DFT results

## orthorhombic AuNiSrZn2 [Cmcm, no. 63]
GGA-PBEsol results
formation energy: -0.32 eV per atom

## triclinic CdGaInS2Te2 [P1, no. 1]
r²SCAN results
formation energy: -0.64 eV per atom